Compound & System & Theory & Remark & Result \\
\hline
fcc Cu(111) with one adsorbed Cu atom per cell & 89 Å² surface supercell & LAK + Boltzmann transport & the same calculation in r2SCAN missed its lab check & diffusivity of surface scattering, 1 - p (0 if perfectly specular) 0.337; (ρ − ρ_bulk)·d per surface of a thick film 3.96 μΩ cm nm; defect cross-section for diffuse scattering 11.9 Å²; Δ(ρt) relative to the clean surface, per defect per nm² 1.40 μΩ cm nm \\
fcc Rh(111) with one adsorbed Ru atom per cell & 100 Å² surface cell & PBEsol + Boltzmann transport & the same calculation in r2SCAN missed its lab check & diffusivity of surface scattering, 1 - p (0 if perfectly specular) 0.832; (ρ − ρ_bulk)·d per surface of a thick film 4.34 μΩ cm nm; defect cross-section for diffuse scattering 20.9 Å²; Δ(ρt) relative to the clean surface, per defect per nm² 1.09 μΩ cm nm \\
fcc copper (100) surface beneath a thin melt-quenched layer of SiC & surface cell of 102 Å², layer of 45 atoms/nm², ensemble average over 2 samples & PBEsol + Boltzmann transport & the same calculation in r2SCAN missed its lab check; a learned potential made the layer & diffusivity of surface scattering, 1 - p (0 if perfectly specular) 0.966; (ρ − ρ_bulk)·d per surface of a thick film 11.08 μΩ cm nm \\
CsCl-type NiAl(111) (Al-term.) + 1 C(ads) per cell & 128 Å² surface supercell & LAK + Boltzmann transport & the same calculation in r2SCAN missed its lab check on pure metals & diffusivity of surface scattering, 1 - p (0 if perfectly specular) 0.844; (ρ − ρ_bulk)·d per surface of a thick film 13.39 μΩ cm nm; defect cross-section for diffuse scattering 8.4 Å²; Δ(ρt) relative to the clean surface, per defect per nm² 1.33 μΩ cm nm \\
hcp-Ru(11-20) with post-deposition-annealed O, 3.8 atoms/nm² placed at random & configurational average (2 samples), supercell area A = 80 Å² & PBEsol + Boltzmann transport & the same calculation in r2SCAN missed its lab check & diffusivity of surface scattering, 1 - p (0 if perfectly specular) 0.709; Δρ·d per surface, thick-film limit, averaged over current directions 5.48 μΩ cm nm; thickness-normalized surface resistivity contribution, Δρ·t per surface, thick film, [0001] current direction 3.09 μΩ cm nm; thickness-normalized surface resistivity contribution, Δρ·t per surface, thick film, [1-100] current direction 7.88 μΩ cm nm \\
Si-terminated MnP-type NiSi(001) with 7.8 O atoms per nm², deposited at random and annealed & mean of 2 samples, cut with its top layer 0.59 Å above the next (Ni) layer, 103 Å² surface cell & PBEsol + Boltzmann transport & the same calculation in r2SCAN missed its lab check on pure metals; the bare face reconstructs in this cell & diffusivity of surface scattering, 1 - p (0 if perfectly specular) 0.600; Δρ·d per surface, thick-film limit, averaged over current directions 10.40 μΩ cm nm; thickness-normalized surface resistivity contribution, Δρ·t per surface, thick film, [010] current direction 15.24 μΩ cm nm; thickness-normalized surface resistivity contribution, Δρ·t per surface, thick film, [100] current direction 5.54 μΩ cm nm \\
Si-terminated fluorite CoSi2(111) with a flat, clean surface & slab cut with (Co) as the second layer, 0.77 Å beneath the top one, primitive surface mesh & PBEsol + Boltzmann transport & the same calculation in r2SCAN missed its lab check on pure metals & diffusivity of surface scattering, 1 - p (0 if perfectly specular) 0.333; (ρ − ρ_bulk)·d per surface of a thick film 6.18 μΩ cm nm; non-specularity 1 − p of electron scattering, unrelaxed geometry (0 if specular) 0.337; resistivity size-effect coefficient per surface, Δρ × t, thick-film limit, diffuse limit (p = 0) 18.58 μΩ cm nm \\
single N atom adsorbed on the bcc W(110) surface in each periodic cell & 114 Å² surface supercell & r²SCAN + Boltzmann transport & this method missed its lab check & diffusivity of surface scattering, 1 - p (0 if perfectly specular) 0.352; Δρ·d per surface, thick-film limit, averaged over current directions 5.11 μΩ cm nm; thickness-normalized surface resistivity contribution, Δρ·t per surface, thick film, [001] current direction 6.41 μΩ cm nm; thickness-normalized surface resistivity contribution, Δρ·t per surface, thick film, [1-10] current direction 3.82 μΩ cm nm; defect cross-section for diffuse scattering 35.3 Å²; Δ(ρt) relative to the clean surface, per defect per nm² 5.14 μΩ cm nm \\
C54 TiSi2(001) with one adsorbed Ru atom per cell & 157 Å² surface cell, with a the shortest axis and c the longest & r²SCAN + Boltzmann transport & this method missed its lab check on pure metals; the bare face reconstructs in this cell; includes a change of the whole surface's reconstruction & diffusivity of surface scattering, 1 - p (0 if perfectly specular) 0.774; Δρ·d per surface, thick-film limit, averaged over current directions 12.72 μΩ cm nm; thickness-normalized surface resistivity contribution, Δρ·t per surface, thick film, [100] current direction 13.86 μΩ cm nm; thickness-normalized surface resistivity contribution, Δρ·t per surface, thick film, [010] current direction 11.57 μΩ cm nm; defect cross-section for diffuse scattering 80.5 Å²; Δ(ρt) relative to the clean surface, per defect per nm² 13.22 μΩ cm nm \\
bcc Mo(211) roughened by 0.5 monolayer of its own atoms on random lattice sites & configurational average (2 samples), supercell area A = 146 Å² & r²SCAN + Boltzmann transport & this method missed its lab check & diffusivity of surface scattering, 1 - p (0 if perfectly specular) 0.771; Δρ·d per surface, thick-film limit, averaged over current directions 8.85 μΩ cm nm; thickness-normalized surface resistivity contribution, Δρ·t per surface, thick film, [1-1-1] current direction 7.55 μΩ cm nm; thickness-normalized surface resistivity contribution, Δρ·t per surface, thick film, [01-1] current direction 10.14 μΩ cm nm \\
fluorite AuAl2(110) with a flat, clean surface & (1×1) surface cell & r²SCAN + Boltzmann transport & this method missed its lab check on pure metals; the bare face reconstructs in a wider cell & diffusivity of surface scattering, 1 - p (0 if perfectly specular) 0.237; Δρ·d per surface, thick-film limit, averaged over current directions 4.21 μΩ cm nm; thickness-normalized surface resistivity contribution, Δρ·t per surface, thick film, [1-10] current direction 2.77 μΩ cm nm; thickness-normalized surface resistivity contribution, Δρ·t per surface, thick film, [001] current direction 5.65 μΩ cm nm; non-specularity 1 − p of electron scattering, unrelaxed geometry (0 if specular) 0.221; resistivity size-effect coefficient per surface, Δρ × t, thick-film limit, diffuse limit (p = 0) 17.76 μΩ cm nm \\
bcc Mo(111) under a thin melt-quenched Al2O3 layer & layer of 48 atoms per nm², mean of 2 samples, 155 Å² surface cell & LAK + Boltzmann transport & the same calculation in r2SCAN missed its lab check; a learned potential made the layer & diffusivity of surface scattering, 1 - p (0 if perfectly specular) 0.922; (ρ − ρ_bulk)·d per surface of a thick film 10.96 μΩ cm nm \\
CsCl-type RuAl(211) with a flat, clean surface & primitive surface cell & LAK + Boltzmann transport & the same calculation in r2SCAN missed its lab check on pure metals & diffusivity of surface scattering, 1 - p (0 if perfectly specular) 0.759; Δρ·d per surface, thick-film limit, averaged over current directions 8.38 μΩ cm nm; thickness-normalized surface resistivity contribution, Δρ·t per surface, thick film, [01-1] current direction 7.37 μΩ cm nm; thickness-normalized surface resistivity contribution, Δρ·t per surface, thick film, [1-1-1] current direction 9.38 μΩ cm nm; non-specularity 1 − p of electron scattering, unrelaxed geometry (0 if specular) 0.791; resistivity size-effect coefficient per surface, Δρ × t, thick-film limit, diffuse limit (p = 0) 11.03 μΩ cm nm \\
bcc Mo(100) under a graphene monolayer & 159 Å² surface supercell & r²SCAN + Boltzmann transport & this method missed its lab check; the bare face reconstructs in this cell & diffusivity of surface scattering, 1 - p (0 if perfectly specular) 0.737; (ρ − ρ_bulk)·d per surface of a thick film 9.43 μΩ cm nm \\
Si-terminated fluorite NiSi2(111) with 15.9 O atoms per nm², deposited at random and annealed & mean of 2 samples, cut with its top layer 0.78 Å above the next (Ni) layer, 151 Å² surface cell & r²SCAN + Boltzmann transport & this method missed its lab check on pure metals & diffusivity of surface scattering, 1 - p (0 if perfectly specular) 0.734; (ρ − ρ_bulk)·d per surface of a thick film 22.25 μΩ cm nm \\
clean, flat fcc Ir(332) surface & (1×1) surface cell & r²SCAN + Boltzmann transport & this method missed its lab check & diffusivity of surface scattering, 1 - p (0 if perfectly specular) 0.795; Δρ·d per surface, thick-film limit, averaged over current directions 4.87 μΩ cm nm; thickness-normalized surface resistivity contribution, Δρ·t per surface, thick film, [1-10] current direction 3.64 μΩ cm nm; thickness-normalized surface resistivity contribution, Δρ·t per surface, thick film, [11-3] current direction 6.11 μΩ cm nm; non-specularity 1 − p of electron scattering, unrelaxed geometry (0 if specular) 0.767; resistivity size-effect coefficient per surface, Δρ × t, thick-film limit, diffuse limit (p = 0) 6.13 μΩ cm nm \\
Al-terminated L12 Al3Sc(100) with a flat, clean surface & (1×1) surface cell & LAK + Boltzmann transport & the same calculation in r2SCAN missed its lab check on pure metals & diffusivity of surface scattering, 1 - p (0 if perfectly specular) 0.013; (ρ − ρ_bulk)·d per surface of a thick film 0.35 μΩ cm nm; non-specularity 1 − p of electron scattering, unrelaxed geometry (0 if specular) 0.019; resistivity size-effect coefficient per surface, Δρ × t, thick-film limit, diffuse limit (p = 0) 26.88 μΩ cm nm \\
face-centered cubic Al(111) with a 0.5 ML homoepitaxial adlayer of randomly occupied lattice sites & configurational average (2 samples), supercell area A = 111 Å² & r²SCAN + Boltzmann transport & this method missed its lab check & diffusivity of surface scattering, 1 - p (0 if perfectly specular) 0.928; (ρ − ρ_bulk)·d per surface of a thick film 8.79 μΩ cm nm \\
Al-terminated θ-CuAl2(110) with a flat, clean surface & cut with its top layer 1.35 Å above the next (Al) layer, termination variant 1, 163 Å² surface cell & LAK + Boltzmann transport & the same calculation in r2SCAN missed its lab check on pure metals & diffusivity of surface scattering, 1 - p (0 if perfectly specular) 0.391; Δρ·d per surface, thick-film limit, averaged over current directions 5.25 μΩ cm nm; thickness-normalized surface resistivity contribution, Δρ·t per surface, thick film, [001] current direction 4.20 μΩ cm nm; thickness-normalized surface resistivity contribution, Δρ·t per surface, thick film, [1-10] current direction 6.31 μΩ cm nm; non-specularity 1 − p of electron scattering, unrelaxed geometry (0 if specular) 0.430; resistivity size-effect coefficient per surface, Δρ × t, thick-film limit, diffuse limit (p = 0) 13.44 μΩ cm nm \\